DFT results

Crystal; Symmetry; Case; Functional; Remark; ⟨μ_h⟩ in the strained plane (300 K) [cm²/Vs]; Hole mobility μ_h normal to the plane of strain at room temperature [cm²/Vs]
Al2PAs; P-4m2; -1% biaxial strain in the (001) plane; PBEsol on HSE06 bands+SOC; doubtful; 227.8; 170.7